With r²SCAN+rVV10, we obtain for a surface N atom (bonded to 2 H and Si, and to In of the adsorbate; 0.1 Å below the adsorbate-free surface's top heavy atom) beside the adsorbed product of the step N-H* + InMe3 → N-InMe2* + CH4 on Si(100)-(2×1), with one NH2 and one H on each dimer, and every NH2 on the same side of the row (coverage 0.85 per nm²) (remark: the product may have lower forms) a bond length N-H of 1.02 Å, a bond length N-Si of 1.81 Å and a bond length N-In (to the adsorbate) of 2.44 Å.

With r²SCAN+rVV10, we obtain for an N atom (in C5H16NSi, which has no bond to the surface; bonded to H, 2 C and Si) of reacted SiMe3(NMe2) (turned into C5H16NSi (with H from the slab, with no bond to the surface)) on GaAs(100)-(2×2), ending in As dimers with one H each (coverage 0.78 per nm²) (remark: other products may be lower) a bond length N-H of 1.10 Å, a bond length N-C of 1.48 Å, a bond length N-Si of 1.85 Å and a height above the adsorbate-free surface's top heavy atom of 2.6 Å.

With r²SCAN+rVV10, we obtain for an N atom (in a molecule with no bond to the surface; bonded to H and 2 C; accepting an H bond from O) of intact adsorbed HNEt2 on low-cristobalite SiO2 (101) facet terminated by single silanols at 4.9/nm² (coverage 0.61 per nm²) (remark: at best metastable, as a reacted form is lower) a bond length N-H of 1.02 Å, a bond length N-C of 1.47 Å, a hydrogen-bond length from H to its acceptor (accepted from O) of 1.58 Å and a height above the adsorbate-free surface's top heavy atom of 1.7 Å.

Calculations on an N atom (bonded to 2 H and C, and to Cu of the surface) of intact adsorbed aniline on pristine Cu2O(111) (coverage 0.81 per nm²) with r²SCAN+rVV10 (remark: another termination may be more stable; the surface is metastable, as it has a lower form; includes a rearrangement of the slab) yield a bond length N-H of 1.02 Å, a bond length N-C of 1.45 Å, a bond length N-Cu (to the surface) of 1.94 Å and a height above the adsorbate-free surface's top heavy atom of 1.4 Å.

With RPBE, we obtain for interstitial H adjacent to N on the S site (H_i–N_S) in 2H-WS2 (P63/mmc) (2H polytype, at the measured lattice, charge 0, C3v symmetry) a bond length N-H (at the defect) of 1.020 Å.